When CuGaS2 (space group R3m) is calculated with PET-OMat-S (machine-learned potential), the ΔEf is -0.41 eV/atom.
We ran LDA on Ga2NBr (space group P3m1) (remark: doubtful: it includes the strain energy of another functional's geometry) and found that its ΔEf is -0.33 eV/atom.
When tetradymite-type Sb2SeTe2 (space group R-3m) is calculated with PBE+D3(BJ)+SOC (remark: doubtful: it includes the strain energy of another functional's geometry), the ΔEf is -0.20 eV/atom.
We ran PBEsol on ZrSiC2 (space group P6_3mc) and found that its ΔEf is 0.03 eV/atom.
We ran rev-vdW-DF2 on WSSe (space group P3m1) (remark: doubtful: it includes the strain energy of another functional's geometry) and found that its ΔEf is -0.78 eV/atom.
We ran revPBE on CaTiO2S (space group P4/mmm) (remark: doubtful: it includes the strain energy of another functional's geometry) and found that its ΔEf is -2.31 eV/atom.
We ran r2SCAN+rVV10 on MgZnO2 (space group Pmn21) and found that its ΔEf is -2.28 eV/atom.
We ran PBEsol on Co2NiFe (space group I4/mmm) and found that its ΔEf is 0.01 eV/atom.
We ran MS2 on Ruddlesden-Popper Sr2HfO4 (space group I4/mmm) (remark: doubtful: it includes the strain energy of another functional's geometry) and found that its ΔEf is -3.35 eV/atom.
We ran PBEsol on thiospinel FeCo2S4 and found that its ΔEf is -0.54 eV/atom.
When LaNi2SnSi (space group I4mm) is calculated with PBE, the ΔEf is -0.63 eV/atom.
We ran PBEsol on CrZrCN (space group Cm) and found that its ΔEf is -0.79 eV/atom.
We ran SevenNet-l3i5 (machine-learned potential) on Co3PtSi4 (space group R3) and found that its ΔEf is -0.56 eV/atom.
When Hf6GaSn (space group P-6m2) is calculated with PET-OMat-S (machine-learned potential), the ΔEf is -0.21 eV/atom.
We ran PBE on LaScO3 (space group I4/mcm) and found that its ΔEf is -3.46 eV/atom.
When WC-type MoN (space group P-6m2) is calculated with PET-MAD-S 1.6 (machine-learned potential) (remark: doubtful: it includes the strain energy of another functional's geometry), the ΔEf is -0.44 eV/atom. Experimentally, MoN (phase not stated) has a formation enthalpy of -70 kJ/mol.
When V2CSi (space group R-3m) is calculated with PET-OMAD-S (machine-learned potential), the ΔEf is -0.57 eV/atom.
We ran PBE on Ti2WNbRu4 (space group Pmmm) and found that its ΔEf is -0.37 eV/atom.
We ran SevenNet-0 (machine-learned potential) on BaSrZr2O6 (space group I-42m) and found that its ΔEf is -3.26 eV/atom.
We ran MACE-MPA-0 (machine-learned potential) on Sr2Ir2O5 (space group P4/mmm) and found that its ΔEf is -1.60 eV/atom.
When LaSnRuTiO6 (space group F-43m) is calculated with r2SCAN, the ΔEf is -2.39 eV/atom.
When Cs3TiF7 (space group P4/mbm) is calculated with PBEsol, the ΔEf is -3.39 eV/atom.
When Pb2BiTaO6 (space group P4/mmm) is calculated with LDA (remark: doubtful: it includes the strain energy of another functional's geometry), the ΔEf is -1.78 eV/atom.
We ran PBE+U on Co2SO4F2 (space group C2/c) and found that its ΔEf is -1.84 eV/atom.